Simulation summary

Within r2SCAN+SOC, the Nb₂Ru (101̄0) surface (P3̄m1) (thickness t = 15.6 Å) (remark: doubtful: it includes the strain energy of another functional's geometry) is found to have a specific surface energy of 2.7 J/m^2.
Within DFT-r2SCAN, the InGaF₆ (112̄0) surface (R3̄) (thickness t = 5.2 Å) is found to have a specific surface energy of 0.8 J/m^2.
the SnZn₂Sb₂ (100) surface (I4cm) (thickness t = 4.2 Å) was studied in PET-MAD-S 1.6 (machine-learned potential), where its specific surface energy equals 0.4 J/m^2.
the TaMo₂N₃ (101̄0) surface (P3̄1m) (thickness t = 12.9 Å) was studied in PET-MAD-S 1.6 (machine-learned potential), where its specific surface energy equals 2.6 J/m^2.
Within PET-MAD-S 1.6 (machine-learned potential), the Ca₂Al₃ (100) surface (Fdd2) (thickness t = 10.1 Å) is found to have a specific surface energy of 0.9 J/m^2.
the Al₂BP₂As (100) surface (I4̄m2) (thickness t = 9.1 Å) was studied in mBEEF (remark: doubtful: it includes the strain energy of another functional's geometry), where its specific surface energy equals 0.8 J/m^2.
Within r2SCAN+SOC, the ZnMoN₂ (112̄0) surface (P6₃mc) (thickness t = 4.3 Å) is found to have a specific surface energy of 2.0 J/m^2.
Within DFT-r2SCAN, the AgGaS₂ (100) surface (Pmn2₁) (thickness t = 7.8 Å) is found to have a specific surface energy of 0.2 J/m^2.